Simulation summary

- Cu (Fm-3m, cubic), Mg_Cu + B_i defect complex, 108-site supercell, 2.90 Å apart, sharing 3 host neighbours, B beside 6 Cu: r2SCAN meta-GGA change in relaxation volume upon pair formation 0.8 Å^3, maximum host-atom displacement 0.24 angstrom, net Bader charge of magnesium 1.54 e, shortest magnesium-copper distance 2.60 angstrom, displacement of Mg from the ideal lattice site 0.06 angstrom, net Bader charge of boron -0.30 e
- Al (Fm-3m), N-S pair (interstitial N and S off-centre on a vacant Al site), 108-site supercell, 3.49 Å apart, sharing 1 host neighbour, N beside 4 Al, S beside 3 Al: r2SCAN meta-GGA change in relaxation volume upon pair formation 3.9 Å^3, maximum host-atom displacement 0.31 angstrom, net Bader charge of nitrogen -2.46 e, shortest nitrogen-aluminum distance 1.84 angstrom, net Bader charge of sulfur -1.76 e, shortest sulfur-aluminum distance 2.32 angstrom